{"compound": "rhombohedral GaGeTa3V3", "space_group": "R3", "method": "r2SCAN", "density of states within about 0.2 eV of the Fermi level [states/eV per atom]": 1.399}